NH2/NH-terminated amorphous Si3N4 (4.3 NH2/nm², 4.3 NH/nm²), methoxytrimethylsilane adsorbed, supercell area of 1.16 nm²
functional: optB88-vdW//r2SCAN+rVV10
remark: not checked against measurements; one patch of a glass that a learned potential made; the slab has a lower form
molecular adsorption energy (negative if bound): -0.84 eV

a-SiO2 (4.1 OH/nm²), (cyclopentadienyl)trimethoxohafnium adsorbed on a full inhibitor layer of acetic acid (bound by AcOH + OH* → C2H3O2* + H2O; 3.4 per nm²), less one molecule per cell,, supercell area of 1.45 nm²
functional: r2SCAN+rVV10
remark: not checked against measurements; one patch of a glass that a learned potential made; the slab has a lower form
molecular adsorption energy (negative if bound): -1.16 eV

clean (0001) facet of Ru, (cyclopentadienyl)tris(dimethylamido)hafnium adsorbed on a full inhibitor layer of methanethiol (bound by MeSH → CH3S* + ½ H2; 6.3 per nm²), less one molecule per cell,, supercell area of 1.57 nm²
functional: r2SCAN+rVV10
remark: not checked against measurements
molecular adsorption energy (negative if bound): -0.78 eV

a-Al2O3 (7.2 OH/nm²), butyltrihydroxysilane adsorbed, supercell area of 1.11 nm²
functional: rev-vdW-DF2//r2SCAN+rVV10
remark: not checked against measurements; one patch of a glass that a learned potential made; the slab has a lower form
molecular adsorption energy (negative if bound): -1.86 eV

bare TiN(100), RuO4 adsorbed on a full inhibitor layer of pyridine (bound by pyridine → C5H4N* + ½ H2; 4.5 per nm²), less one molecule per cell,, 1.78 nm² cell
functional: optB88-vdW//r2SCAN+rVV10
remark: not checked against measurements; its electronic state is in doubt
molecular adsorption energy (negative if bound): -5.03 eV

clean (110) facet of W, dichlorobis(cyclopentadienyl)hafnium adsorbed on a full inhibitor layer of (dimethylamino)trimethylsilane (bound by SiMe3(NMe2) → SiC5H14N* + ½ H2; 2.0 per nm²), supercell area of 1.48 nm²
functional: optB88-vdW//r2SCAN+rVV10
remark: not checked against measurements
molecular adsorption energy (negative if bound): -0.76 eV